First-principles data

Np4AsP3 in Im-3m, #229 | AM05 | electronic DOS in a window of about ±0.4 eV centered on the Fermi energy 2.401 states/eV per atom | spin polarization ratio near the Fermi energy 85.47 % | largest on-site spin moment 3.645 μ_B
ScRh2Ni in P4/mmm, #123, Fe atom occupying a Rh lattice site (Fe_Rh), 1 in 16 | DFT (r2SCAN) | electronic DOS in a window of about ±0.4 eV centered on the Fermi energy 0.937 states/eV per atom | spin polarization ratio near the Fermi energy 3.19 % | net μ_spin per cell 4.253 μ_B | largest on-site spin moment 3.246 μ_B
D019 MoCo3 in P63/mmc, Au substituting for Mo, 1 in 6 | hybrid DFT (HSE06) | electronic DOS in a window of about ±0.4 eV centered on the Fermi energy 0.451 states/eV per atom | spin polarization ratio near the Fermi energy 4.29 % | net μ_spin per cell 35.68 μ_B | largest on-site spin moment 2.156 μ_B
Zr2PtNi2 in P4/mbm, #127, Au atom occupying a Pt lattice site (Au_Pt), 1 in 6 | hybrid DFT (HSE06) | electronic DOS in a window of about ±0.4 eV centered on the Fermi energy 0.451 states/eV per atom